Compound & Symmetry & Functional & Computed least direct gap [eV] & Computed band gap with spin-orbit coupling [eV] \\
\hline
C$_9$H$_{10}$ClFO$_2$S & P$\bar{1}$ & HSE06 & 4.97 & 4.91 \\